Calculated properties

1. tetragonal Zr2InSn (space group P4/mmm, #123): DFT-HSE06 atomic volume 22.0 A^3/atom
2. cubic Ag3Te (space group Pm-3m, #221): optB86b-vdW atomic volume 19.8 A^3/atom